According to SCAN+rVV10, SrAgBi [I4₁md, no. 109] has a density of states within about 0.2 eV of the Fermi energy of 0.270 states/eV per atom.